* ordered Zr₁.₂₅Ti₀.₇₅CdAu [Pm, No. 6]: LDA density of states within about 0.4 eV of the Fermi level 0.761 states/eV per atom